Formula; Space group; Case; Method; Remark; Result
MgZn5S3Te3; P3m1; -; TASK; -; "calculated widest gap near the Fermi level 1.537 eV; calculated gap between filled and empty levels 1.537 eV"
Sc3HfC2Sb2; P3m1; (11-20) surface, 8.4 Å film; PBEsol; doubtful: this method may have relaxed the cell to another structure than the given one; work function 3.5 eV
avogadrite (KBF4); -; (1 0 0) face, d_slab = 8.6 Å; HSE06; -; calculated smallest direct gap 9.350 eV
InGaSSe; No. 31; (1 0 0) face, d_slab = 7.8 Å; HSE06; -; calculated band gap 1.6 eV
Li2TlMnBr6; No. 2; (1 0 0) face, d_slab = 20.8 Å; r²SCAN; -; magnetic moment 0.4 μB per atom
K2PdF3Cl; No. 38; neutral chlorine antisite on the palladium site, 28-atom host supercell, chemical potentials taken from the elemental phases; vdW-DF; doubtful: it includes the strain energy of another functional's geometry; formation energy 2.2 eV
TaMoS3Te; No. 44; neutral molybdenum antisite on the tellurium site, 24-atom simulation cell; vdW-DF2; doubtful: the cell, or its vacuum, may be too small for this result; density of states within about 0.4 eV of the Fermi level 0.319 states/eV per atom
TaNbRh6; No. 123; -; vdW-DF-cx; -; density of states within about 0.4 eV of the Fermi level 0.634 states/eV per atom
Ag2SnSTe2; No. 36; -; r2SCAN+D3(BJ); -; "onset of strong absorption (10 per μm) 1.091 eV; reflectance at 589 nm 29.54 %; refractive index at 589 nm 2.925; extinction coefficient at 589 nm 1.095; refractive index at 193 nm 1.713; extinction coefficient at 193 nm 1.871"
YTaGe; No. 139; -; v2-sregTM; -; density of states within about 0.4 eV of the Fermi level 0.861 states/eV per atom
HfZr6In; No. 187; neutral indium interstitial, 24-atom host supercell, chemical potentials taken from the elemental phases; PBEsol; -; formation energy 2.3 eV
orthorhombic Ag3Sn; -; (1 0 0) face, d_slab = 7.2 Å; r²SCAN; -; surface energy 0.7 J/m²